Simulation summary

| compound | space group | theory | computed electronic band gap [eV] |
|---|---|---|---|
| Ti8CoIr | P21/m | HSE06 | 0.0 |